Task: estimate the PBEsol ΔSCF on r²SCAN+rVV10 geometries result for an O atom (in C2H6O2Sb; bonded to C and Sb; accepting an H bond from O) of the adsorbed product of the step O-Sb(OEt)2* + H2O → O-Sb(OH)(OEt)* + EtOH (earlier: Sb(OEt)3 binds at O-H and loses OEt as EtOH) on (101)-oriented α-cristobalite SiO₂ with a single-silanol surface concentration of 4.9 × 10¹⁴ cm⁻² (coverage 0.61 × 10¹⁴ cm⁻²) (remark: its lab check passed, but had no case like this; the product may have lower forms; less sure, as electrons probably drifted into a level that the hole pulls down).
Answer: BE(O 1s) relative to E_vac of the surface prior to adsorption (single-line experimental calibration) 537.78 eV and O 1s core-level shift with respect to the substrate line -0.16 eV

Q: What does RPBE-D3//r²SCAN+rVV10 give for W(NtBu)2(NMe2)2 adsorbed on bare rutile TiO2(110) (coverage 0.65 per nm², reacted: split into WC10H24N3 (on O and Ti) and C2H6N (on Ti), 1 W-N bond opened) (remark: not checked against measurements; depends on the slab's thickness; other products may be lower)?
A: The reactive adsorption energy relative to the gas-phase molecule (negative = exothermic) is -2.48 eV.